[DFT-PBEsol] tetragonal NaCuHgTe2 (space group No. 115): volume = 27.8 Å3/atom
[DFT (LDA)] FePTe3, sheet, uniaxial strain ε_yy = +1%, y in-plane and ⊥ shortest lattice vector: strain energy = 0.786 meV atom⁻¹, 2D uniaxial stress σ (positive in tension) = 0.670 N/m, mean density of states in a window of roughly ±0.2 eV centred on E_F = 0.479 states/eV per atom
[DFT-PBEsol] monoclinic Na2CoPbO4 (space group No. 12): heat of formation = -1.23 eV atom⁻¹
[DFT-PBEsol] orthorhombic TiMo6 (space group No. 69), (010) plane strained biaxially by -0.8%: d_max from Mo to its first coordination shell = 2.730 angstrom, lattice strain Δd/d_0 of the (010) planes = 0.732 %
[SevenNet-0 (machine-learned potential)] orthorhombic YScCoNi (space group No. 26) (remark: doubtful: it relaxed to a cell whose proportions differ from the given one's by over 8%): heat of formation = -0.36 eV atom⁻¹
[DFT-PBE] orthorhombic Al3PAs2 (space group No. 44), keeping the Ga3PAs2 lattice: average nearest-neighbour interatomic distance = 2.423 angstrom, Al-site bond length averaged over the 4 nearest neighbours = 2.453 angstrom
[DFT-PBEsol] tetragonal WO3 (space group No. 129), (001) plane strained biaxially by -3% (remark: doubtful): hole effective mass (harmonic mean over directions) = 1.544 m_e, strain energy = 36.17 meV atom⁻¹
[optB88-vdW] trigonal SnSi2Ge3 (space group No. 156), -2% uniaxial strain parallel to [0001]: mean density of states in a window of roughly ±0.2 eV centred on E_F = 0.028 states/eV per atom
[vdW-DF-C09] 3R-MoS2 (space group R3m): lowest zone-center optical phonon frequency (negative if imaginary) = 286.0 cm⁻¹
[SevenNet-l3i5 (machine-learned potential)] cubic Cs2TlBiBr6 (space group No. 225): heat of formation = -1.32 eV atom⁻¹
[DFT-PBE] calcite CaCO3, +1.6% equibiaxial strain in (0001), other strain components zero: hole effective mass (harmonic mean over directions) = 2.574 m_e
[HSE06@PBE] Li2TaNbO6 (space group R3): computed energy band gap = 6.02 eV